Calculated properties

ωB97M-V//r²SCAN+rVV10 with a CCSD(T) cluster correction predicts that the ligand transfer F* + HBr → Br* + HF, which hands Br to a top Si atom (originally bonded to 3 O and 1 F) on amorphous SiO2 with 4.1 F per nm² (1.45 nm² cell) (remark: r2SCAN+rVV10 missed its lab check on barriers; one patch of a glass that a learned potential made; the surface is metastable, as it has a lower form) has an activation barrier (from the adsorbed state) of 2.22 eV, a transition-state energy (relative to the separated reactants) of 1.88 eV, a reverse barrier (from the adsorbed products) of 1.36 eV and an overall barrier (largest rise from any state to a later one, desorption included) of 2.22 eV.